First-principles data

When a neutral Ge antisite on the Sn site (next to 1 Ge and 3 Sn) in Sn3GeSi2 (Cm) (36 atoms per supercell) is calculated with r2SCAN+SOC, the density of states within about 0.4 eV of the Fermi level is 0.054 states/eV per atom.